Er on GaP(001)
functional: r²SCAN with HSE06 band edges
remark: this method failed a lab check: a barrier's change between two contacts on one III–V crystal; this method failed a lab check: a barrier's change between two nitrides or other such compounds on Si or Ge; 4f levels left out
electron barrier: 0.743 eV
hole barrier: 1.49 eV